[LAK on r²SCAN geometries] amorphous In-Zn oxide (In:Zn = 1:5), O atom (bonded to 1 In and 3 Zn; 3.54 Å from the defect) at an O vacancy holding one H (charge +1; as H on metal; the missing O was bonded to 4 Zn; nearest metals Zn at 2.0 Å, Zn at 2.1 Å, Zn at 2.2 Å, Zn at 2.6 Å and Zn at 3.6 Å) (remark: such values missed their lab check; a learned potential made the glass; includes a lasting rearrangement of the glass): quadrupole coupling C_Q of ¹⁷O = 3.41 MHz